Calculated properties

Crystal  Symmetry  Method  Result
La2CuCdAs2O2  P-4m2  DFT-r2SCAN  mean atoms-in-molecules (AIM) charge on La 2.02 e; mean atoms-in-molecules (AIM) charge on Cu 0.19 e; mean atoms-in-molecules (AIM) charge on Cd 0.44 e; mean atoms-in-molecules (AIM) charge on As -0.98 e; mean atoms-in-molecules (AIM) charge on O -1.35 e
FeCoIr₂  I-4m2  DFT-r2SCAN  saturation magnetisation μ_0M_s 1.07 T; spin polarization P at the Fermi energy -24 %
AgPt(PO₄)₂  P-1  DFT-HSE06  calculated spin-resolved band gap (one channel) 4.19 eV
Sc₃SnCN  P-3m1  DFT-r2SCAN  electronic density of states N(E_F) with SO coupling 0.33 per eV per atom